Calculated properties

Compound; Symmetry; System; Method; Remark; Result; observed
BaIn2Ge2; #164; -; r2SCAN meta-GGA; -; calculated energy band gap 0.00 eV; -
Ga2GeO5; #63; temperature: 300, carriers: electrons, doping: 19; r2SCAN's bands with HSE06's correction to the gap (with spin-orbit coupling); -; calculated band-gap energy (incl. SOC) 4.57 eV; -
tau-Co20Al3B6 (1 0 0); -; slab: large; r2SCAN meta-GGA; -; r2SCAN-calculated adsorption energy E_ads for CH3 -0.01 eV; -
Rb2Pb2Te3 (1 1 -1); #15; -; r2SCAN+rVV10; -; surface energy per unit area 0.27 J/m^2; -
rock salt scandium bismuthide; #225; -; r2SCAN+rVV10; -; atomic volume 26.8 A^3/atom; -
PbTiTeO6; #163; -; r2SCAN meta-GGA; -; atomic volume 14.1 A^3/atom; -
BaLaAlO4; #19; -; r2SCAN meta-GGA; -; calculated smallest direct gap 5.03 eV; -
InZr3N2; P63/mmc; -; r2SCAN+rVV10; -; net magnetic moment μ 0.00 μB per atom; -
Ba2GeTe2Se2; #11; -; r2SCAN meta-GGA; -; K_0 27 GPa; -
gallium(III) telluride; #9; -; QSGW with the vertex; -; "E_g (QSGW with vertex corrections) 1.66 eV; minimum direct band gap from QSGW with vertex corrections 1.81 eV"; Ga2Te3 (sphalerite type, F-43m): band gap 1.1 eV
AgIn5Te8; P-42m; -; r2SCAN+rVV10; -; atomic volume 34.9 A^3/atom; -
lead(II) oxide; #31; -; r2SCAN+rVV10; -; "shear modulus μ 12 GPa; E 32 GPa"; -
Ba4TiRu3O12; #166; -; r2SCAN meta-GGA; -; net magnetic moment μ 0.00 μB per atom; -
2H-tungsten disulfide; -; -; r2SCAN meta-GGA; -; ΔH_f -0.91 eV atom⁻¹; formation enthalpy -259.41 kJ/mol (298 K)
Zn16Se15Br; #8; -; r2SCANh; -; "volumetric mass density 5.14 g/cm^3; energy above the lowest-energy combination of other phases 68 meV per atom"; -
TaAl15C8; #156; -; r2SCANh; -; net magnetic moment μ 0.00 μB per atom; -
V6AlSn; #200; -; r2SCAN meta-GGA; -; K_0 121 GPa; -
AcPt2In; Pnma; -; r2SCAN meta-GGA; -; net magnetic moment μ 0.00 μB per atom; -
ordered Zr4.5Ti0.5In; #123; O_i; r2SCAN meta-GGA; -; "binding energy of an extra oxygen atom to the host lattice 6.07 eV; volume change on inserting one O atom 1.2 Å^3; difference in total cell magnetic moment (with minus without one interstitial O atom) 0.00 Bohr magnetons"; -
rhenium ditelluride; #2; -; r2SCAN+rVV10; -; ΔH_f -0.11 eV atom⁻¹; -
Mn3Co3Ga2; #47; -; r2SCAN meta-GGA; the magnetic order is undecided; net magnetic moment μ 1.92 μB per atom; -
ordered MgSe0.75S0.25; #160; -; HSE06 hybrid DFT; -; "calculated smallest direct gap 3.69 eV; calculated band-gap energy (incl. SOC) 3.55 eV"; -
ErAgSn; P63mc; -; r2SCAN meta-GGA; -; ΔH_f -0.64 eV atom⁻¹; -
Nb4NiGa; P4/mcc; (332) surface, no spin; r2SCAN meta-GGA; -; surface energy per unit area 2.47 J/m^2; -
CuSnPTe; R3m; (0001) surface, slab: large; r2SCAN meta-GGA; -; hydrogen adsorption energy calculated with the r²SCAN functional 0.13 eV; -
Sr3HgO; #221; -; r2SCAN+rVV10; -; calculated energy band gap 0.00 eV; -
ordered Mg1.5Cd1.5Rh; #189; -; r2SCAN meta-GGA; -; ΔH_f -0.30 eV atom⁻¹; -
Sr3AlSbO7; #107; -; r2SCAN meta-GGA; -; "volumetric mass density 5.52 g/cm^3; energy above the lowest-energy combination of other phases 50 meV per atom; atomisation energy per atom 5.39 eV atom⁻¹"; -
CdBe4Te5; I-4; -; a search for surface states (r2SCAN); may differ on a face or cut of like energy; calculated E_g(surface, semilocal) 2.21 eV; -
ScRh3Ge2; P63/mmc; -; r2SCAN meta-GGA; -; net magnetic moment μ 0.00 μB per atom; -
La3Pd2Cu3; #189; -; r2SCAN meta-GGA; -; "volumetric mass density 7.76 g/cm^3; energy above the lowest-energy combination of other phases 98 meV per atom; atomisation energy per atom 4.37 eV atom⁻¹; D(E_F) 0.55 per eV per atom"; -
Er2AlTe; #63; -; r2SCAN meta-GGA; -; "shear modulus μ 41 GPa; E 103 GPa"; -